DFT results

Nickel incorporated on the cobalt sublattice (NiCo) in monoclinic RuCo₂CuAl₄ intermetallic [C2/m] (1 in 8) was studied in DFT-r2SCAN, where its a-axis lattice constant equals 5.575 Å, its unit cell dimension b equals 5.574 Å, its c-axis length equals 6.880 Å, its ⟨d⟩ from the doped site to its 8 NNs equals 2.477 Å and its relative change in volume per atom equals 0.288 %.